1. a shorted capacitor of polar (Pca21) Hf0.5Zr0.5O2 (001) between Mo(110) electrodes, 8 cation planes thick, ordered alloy, bcc Mo strained to fit the film, abrupt single-domain model, polarization counted from cubic fluorite, with 1/6 O added for each outermost cation at its top interface: r2SCAN+rVV10 (remark: not checked against measurements; such voltages were far off in lab checks, mostly with the wrong sign) built-in potential at zero displacement field (top minus bottom electron barrier) -0.09 V
2. a shorted capacitor of wurtzite Al0.67Sc0.33N (0001) between Ti-ended TiN(111) electrodes, 8 cation planes thick, ordered alloy with zigzag chains of the rarer cation, rock-salt TiN strained to fit the film, abrupt single-domain model, with 2/3 N added for each outermost cation at its top interface: RPBE on r2SCAN+rVV10 geometries (remark: not checked against measurements; the electrode is strained by up to 5.6%; an electrode reconstructed; such voltages were far off in lab checks, mostly with the wrong sign) built-in potential at zero displacement field (top minus bottom electron barrier) 0.60 V